According to PBE, InAl3B2N6 (space group No. 156) has a heat of formation of -0.6 eV per atom.
According to PBEsol, ZrW3TiC5 (space group R3m) (-2.4% biaxial strain in the (0001) plane) has an ε⊥ (normal to the (0001) plane) of 2.534 %.
According to GFN1-xTB (tight binding), Mo3WS8 (space group P-6m2) (remark: doubtful: it relaxed to a cell whose proportions differ from the given one's by over 8%) has a C13 of 12.14 GPa, a C33 of 82.51 GPa, a C44 of 7.84 GPa and a Poisson's ratio νH in the Hill approximation of 0.291.
At the GLLB-SC level, CdZn3O4 (space group No. 8) (-1% uniaxial strain along [100]) shows a conduction-band effective mass of 0.20 m_e.